Computed values

Calculations on Ba2SeH2 (I4/mmm) with PBEsol yield a Voigt–Reuss–Hill shear modulus of 18.76 GPa, an E_VRH of 48.35 GPa, a second-order elastic constant C11 of 80.23 GPa, a second-order elastic constant C12 of 15.24 GPa, a second-order elastic constant C13 of 22.56 GPa and a second-order elastic constant C33 of 62.50 GPa.
Calculations on Mg4GaSn (P4/mmm) with PET-OMat-S (machine-learned potential) yield a Voigt–Reuss–Hill shear modulus of 20.03 GPa, an E_VRH of 51.54 GPa, a second-order elastic constant C11 of 67.44 GPa, a second-order elastic constant C12 of 23.37 GPa, a second-order elastic constant C13 of 28.70 GPa and a second-order elastic constant C33 of 66.40 GPa.
Calculations on K4In3GaS8 (P1) with MACE-MPA-0 (machine-learned potential) yield a Voigt–Reuss–Hill shear modulus of 12.95 GPa, an E_VRH of 32.98 GPa, a maximum zone-centre phonon frequency ω_max of the modelled cell of 354.2 cm^-1, a ΔE_mix vs. Pna21 KInS2 and Pna21 KGaS2 of 0.953 meV atom⁻¹, a Poisson's ratio νH in the Hill approximation of 0.273 and an aggregate compressional wave velocity VP of 3.749 km/s.
With PET-MAD-S 1.6 (machine-learned potential), we obtain for AgCu3Ge4P4S4 (R3m) a Voigt–Reuss–Hill shear modulus of 32.28 GPa, an E_VRH of 84.59 GPa, a second-order elastic constant C11 of 115.7 GPa, a second-order elastic constant C12 of 49.02 GPa, a second-order elastic constant C13 of 49.02 GPa and a second-order elastic constant C33 of 147.5 GPa.
With SevenNet-l3i5 (machine-learned potential), we obtain for potassium hexafluoroplatinate(V) (KPtF6) (R-3m) a Voigt–Reuss–Hill shear modulus of 7.60 GPa, an E_VRH of 19.94 GPa, a second-order elastic constant C11 of 29.32 GPa, a second-order elastic constant C12 of 15.64 GPa, a second-order elastic constant C13 of 8.43 GPa and a second-order elastic constant C33 of 34.73 GPa.
With PET-MAD-S 1.6 (machine-learned potential), we obtain for Al4Cu5 (I4/mmm) a Voigt–Reuss–Hill shear modulus of 40.95 GPa, an E_VRH of 109.4 GPa, a second-order elastic constant C11 of 153.5 GPa, a second-order elastic constant C12 of 83.52 GPa, a second-order elastic constant C13 of 91.48 GPa and a second-order elastic constant C33 of 159.8 GPa.
Calculations on BaPt2Cu2Au (Cccm) with PET-OMAD-S (machine-learned potential) yield a Voigt–Reuss–Hill shear modulus of 42.12 GPa, an E_VRH of 112.5 GPa, a maximum zone-centre phonon frequency ω_max of the modelled cell of 218.6 cm^-1, a ΔE_mix vs. P6/mmm BaPt2Au3 and P6/mmm BaPt2Cu3 of -8.597 meV atom⁻¹, a Poisson's ratio νH in the Hill approximation of 0.336 and an aggregate compressional wave velocity VP of 3.645 km/s.
Calculations on ordered HgS0.5Se0.25Te0.25 (Amm2) with PET-OMat-S (machine-learned potential) yield a Voigt–Reuss–Hill shear modulus of 13.29 GPa, an E_VRH of 36.08 GPa, a maximum zone-centre phonon frequency ω_max of the modelled cell of 225.4 cm^-1, a Poisson's ratio νH in the Hill approximation of 0.357, an aggregate compressional wave velocity VP of 2.853 km/s and a polycrystalline transverse sound velocity of 1.346 km/s.
With PET-MAD-S 1.6 (machine-learned potential), we obtain for ZnCu2GeTeSe3 (Cm) a Voigt–Reuss–Hill shear modulus of 26.09 GPa, an E_VRH of 68.35 GPa, a maximum zone-centre phonon frequency ω_max of the modelled cell of 241.9 cm^-1, a ΔE_mix vs. I-42m Cu2ZnGeTe4 and I-42m Cu2ZnGeSe4 of 9.802 meV atom⁻¹, a Poisson's ratio νH in the Hill approximation of 0.310 and an aggregate compressional wave velocity VP of 4.092 km/s.
With vdW-DF2, we obtain for Au3La3As2PH3 (R3) a Voigt–Reuss–Hill shear modulus of 29.44 GPa, an E_VRH of 75.25 GPa, a maximum zone-centre phonon frequency ω_max of the modelled cell of 1238 cm^-1, a Poisson's ratio νH in the Hill approximation of 0.278, an aggregate compressional wave velocity VP of 3.482 km/s and a polycrystalline transverse sound velocity of 1.931 km/s.
With PET-MAD-S 1.6 (machine-learned potential), we obtain for HgCu2SiSe2Te2 (Fmm2) a Voigt–Reuss–Hill shear modulus of 23.04 GPa, an E_VRH of 60.92 GPa, a maximum zone-centre phonon frequency ω_max of the modelled cell of 369.4 cm^-1, a Poisson's ratio νH in the Hill approximation of 0.322, an aggregate compressional wave velocity VP of 3.733 km/s and a polycrystalline transverse sound velocity of 1.912 km/s.
Calculations on Cu2NiCo (P3m1) with EAM (force field) yield a Voigt–Reuss–Hill shear modulus of 64.06 GPa, an E_VRH of 167.0 GPa, a second-order elastic constant C11 of 241.2 GPa, a second-order elastic constant C12 of 116.8 GPa, a second-order elastic constant C13 of 73.62 GPa and a second-order elastic constant C33 of 264.9 GPa.
Calculations on LaPSe (Pnma) with PBEsol yield a Voigt–Reuss–Hill shear modulus of 46.79 GPa, an E_VRH of 117.2 GPa, a Poisson's ratio νH in the Hill approximation of 0.252, an aggregate compressional wave velocity VP of 4.881 km/s, a polycrystalline transverse sound velocity of 2.810 km/s and a θD^el of 325.5 K.
Calculations on Pd2PtY3Mg3 (P-62m) with PET-OMat-S (machine-learned potential) yield a Voigt–Reuss–Hill shear modulus of 22.90 GPa, an E_VRH of 62.19 GPa, a second-order elastic constant C11 of 98.17 GPa, a second-order elastic constant C12 of 58.35 GPa, a second-order elastic constant C13 of 62.82 GPa and a second-order elastic constant C33 of 92.82 GPa.
With PET-OMAD-S (machine-learned potential), we obtain for potassium germyl (KGeH3) (P2_1/m) a Voigt–Reuss–Hill shear modulus of 7.81 GPa, an E_VRH of 19.40 GPa, a Poisson's ratio νH in the Hill approximation of 0.241, an aggregate compressional wave velocity VP of 3.119 km/s, a polycrystalline transverse sound velocity of 1.821 km/s and a θD^el of 237.8 K.
Calculations on AlCo2 (Cmmm) with MEAM (force field) (remark: doubtful: it relaxed to a cell whose proportions differ from the given one's by over 8%) yield a Voigt–Reuss–Hill shear modulus of 74.26 GPa, an E_VRH of 196.3 GPa, a Poisson's ratio νH in the Hill approximation of 0.322, an aggregate compressional wave velocity VP of 6.467 km/s, a polycrystalline transverse sound velocity of 3.317 km/s and a θD^el of 484.8 K.